Compound  Space group  Functional  Bulk elastic modulus [GPa]
NiIr₂Fe  P6̄m2  SevenNet-l3i5 (machine-learned potential)  326
In3GaN4  P-43m  DFT (PBE)  131